Computed values

PBEsol run on TiPtCoCu (space group Pmmm) finished: E_form = -0.50 eV atom⁻¹
PET-OMat-S (machine-learned potential) run on Hf4Ga2S (space group C2/m) finished: E_form = -0.73 eV atom⁻¹
r2SCAN+rVV10 run on WHfSSe2Te (space group P3m1) finished: E_form = -0.88 eV atom⁻¹
RPA@PBEsol run on CoNi4Ag3 (space group Cmmm) (remark: doubtful: it includes the strain energy of another functional's geometry) finished: E_form = 0.24 eV atom⁻¹
SG4 run on AgSnBi (space group Fddd) (remark: doubtful: it includes the strain energy of another functional's geometry) finished: E_form = -0.03 eV atom⁻¹
HSE06 run on Pb4SnSTe2Se2 (space group C2/m) (remark: doubtful: it includes the strain energy of another functional's geometry) finished: E_form = -0.47 eV atom⁻¹
OFR2 run on In2Al3As3Bi2 (space group Imm2) (remark: doubtful: it includes the strain energy of another functional's geometry) finished: E_form = -0.22 eV atom⁻¹
PBEsol run on Ti2TaRh (space group Ama2) finished: E_form = -0.41 eV atom⁻¹